Q: What does DFT (PBE) give for BaI₂ (space group Pnma, no. 62)?
A: The formation energy from the elements is -1.80 eV per atom.
As measured, BaI2 (PbCl2 type, Pnma) has a formation enthalpy of -144 kcal/mol (298 K).

Task: estimate the HSE06 hybrid DFT result for Ba₃PtSn (space group Pnma, no. 62).
Answer: calculated E_g (direct) 0.29 eV

Q: What does r²SCAN with spin-orbit coupling give for BaSrHf₂O₆ (space group I4̄2m, no. 121)?
A: The r2SCAN spin splitting at the valence band maximum is 0.000 meV, the r2SCAN split-off energy at the conduction band minimum is 0.268 eV, the conduction-band-edge spin splitting calculated with r²SCAN is 1 meV, the r²SCAN conduction-band-edge Rashba constant is 0.06 eV Å and the valley splitting at the valence band maximum (r2SCAN) is 0.000 meV.

Task: estimate the r2SCAN meta-GGA result for Cs3AlBrCl5 (space group F-43m).
Answer: magnetic moment per atom 0.00 μB per atom

Task: estimate the r²SCAN+D4 result for W₃Te₂S₄ (space group Cm, no. 8).
Answer: energy cost of exfoliation per unit area (ΔE_exf) 21.9 meV Å⁻²

Q: What does r2SCAN meta-GGA give for GdPdAs (space group R3m, no. 160)?
A: The ρ is 8.97 g/cm³, the E_hull (compound itself excluded from the hull) is 61 meV atom⁻¹, the cohesive energy is 4.87 eV per atom and the density of states at the Fermi level is 0.11 per eV per atom.

Task: estimate the r²SCAN+rVV10 result for BaMnON (space group P3₁, no. 144).
Answer: ρ 5.47 g/cm³, E_hull (compound itself excluded from the hull) 167 meV atom⁻¹ and cohesive energy 4.91 eV per atom

Task: estimate the r²SCAN+rVV10 result for OsTa₂S₂ (space group I4/mmm, no. 139).
Answer: formation energy from the elements -0.60 eV per atom